Formula & System & Theory & Remark & Energy of the proposed path's top above the adsorbed reactant [eV] \\
\hline
splitting of RhCl(PF3)2* into RhCl(PF3)* and PF3* on the (111) face of rhodium with preadsorbed chlorine at 2.5 × 10¹⁴ cm⁻² & periodic surface cell of 1.57 square nanometres & RPBE//rev-vdW-DF2 & it may split as it lands; no saddle, as the path falls straight to the products & 0.13 \\